Computed values

H-terminated Si(100)-(2×1) (one H per dimer atom), band of the Si-H stretch of SiH bonded to three Si (2 modes per cell) at the reacting site before the step Si-H* + HfBr4 → Si-HfBr3* + HBr, simulation cell of 1.2 nm² by DFT (PBEsol) => mean bond length ⟨r⟩ of the stretching bonds 1.506 Å
SiO2 (amorphous, F coverage 4.1 nm⁻²), band of the symmetric Si-F stretch of F bonded to Si (one mode per cell), simulation cell of 1.5 nm² by DFT (PBEsol) (remark: one small patch, and a learned potential made the glass) => mean bond length ⟨r⟩ of the stretching bonds 1.585 Å
β-Si3N4(0001) with 6.0 NH2/nm² and 6.0 NH/nm², band of the symmetric N-H stretch of NH2 bonded to Hf and Si (one mode per cell) at the reacting site after the step N-H* + Hf(NMe2)4 → N-Hf(NMe2)3* + HNMe2, simulation cell of 1.5 nm² by rev-vdW-DF2 (remark: the product may have lower forms) => mean bond length ⟨r⟩ of the stretching bonds 1.027 Å